First-principles data

With r²SCAN, we obtain for orthorhombic CoNi₂Si₆ (Immm) a volume of 12.7 Å³ per atom.
With LDA, we obtain for Pb2SnTi3O9 (P4/mmm) a volume of 11.7 Å³ per atom.
Calculations on tetragonal MgSnSTe (P4/mmm) (at 1.5 GPa) with MACE-MPA-0 (machine-learned potential) yield a volume of 25.3 Å³ per atom.
With rVV10, we obtain for trigonal GeBi₃SbTe₇ (P3m1) (-0.75% biaxial strain in the (0001) plane) a volume of 34.1 Å³ per atom.